ordered Ga0.5Al0.5O in No. 166 by HSE06 + spin-orbit coupling => intrinsic thermopower at room temperature 189 μV K⁻¹, intrinsic thermopower at 600 K 98 μV K⁻¹, intrinsic thermopower at 900 K 57 μV K⁻¹
Mn3SnC in No. 221 by r²SCAN => scattering efficiency per unit path length and solid angle of the strongest Raman peak 0 ×10⁻⁹ per cm per sr, total Raman scattering efficiency 0 ×10⁻⁹ per cm per sr